r2SCAN meta-GGA predicts that WMn2Ge in P4/mmm has a DOS near EF (about ±0.2 eV) of 0.305 states/eV per atom and a Fermi-surface average of vF of 4.219 10⁵ m/s.

HSE12 predicts that orthorhombic Bi2 Co1 La4 in Cmmm has a DOS near EF (about ±0.2 eV) of 0.488 states/eV per atom and a relative energy vs. the I4/mmm polymorph of 77.08 meV per atom.

WC gives Y3RhAgPdGa3 in P-6 (+0.75% uniaxial strain along [11-20]) a DOS near EF (about ±0.2 eV) of 0.799 states/eV per atom.

r2SCAN meta-GGA gives Ti2W3Ni in C2 (at 6 GPa) a DOS near EF (about ±0.2 eV) of 0.830 states/eV per atom.